A Zn atom (bonded to 4 O; to 5 O without the defect; 3.60 Å from the defect) at an O vacancy (charge +2; the missing O was bonded to 1 Ga and 2 Zn; nearest metals Zn at 2.2 Å, Zn at 2.4 Å, Ga at 2.5 Å, Ga at 2.7 Å and Ga at 2.7 Å) in amorphous InGaZnO4 (cooled at 270 K/ps) was studied in LAK on r2SCAN geometries (remark: such values missed their lab check; a learned potential made the glass; includes a lasting rearrangement of the glass), where its nuclear quadrupole coupling constant C_Q of ⁶⁷Zn equals -15.6 MHz.